First-principles data

YbAs2O6 (P-31m) was studied in DFT (r2SCAN), where its states at Fermi level with spin-orbit coupling equals 0.47 per eV per atom. Within DFT (r2SCAN), Al₂PdIrNi₂Ti₂ (P4̄m2, #115) is found to have a states at Fermi level with spin-orbit coupling of 0.69 per eV per atom. Within DFT (r2SCAN), WV₂Ti (F4̄3m, #216) is found to have a states at Fermi level with spin-orbit coupling of 0.91 per eV per atom and a cohesive energy with spin-orbit coupling of 5.36 eV/atom. Within DFT (r2SCAN), Pd₄Yb₃ (R3̄, #148) is found to have a states at Fermi level with spin-orbit coupling of 2.57 per eV per atom.